crystal	space group	case	functional	calculated band gap E_g [eV]
Hf2GaO	R3m	on the lattice of Ti2GaO	HSE	0.00
Mo2RuCu	P4mm	-	HSE	0.00
MgLaLuSiO6	R3	-	HSE	6.80
Ga2SiS	I-42d	-	DD-PBE0	1.86